Calculated properties

r²SCAN with HSE06 band edges run on Zr3N4 (space group Pnma), Sc on Zr's site, site 4c at 0.23 0.25 0.85 finished: acceptor ionization energy (0/−1) = 0.00 eV, E_CBM - E(0/−1) = 1.98 eV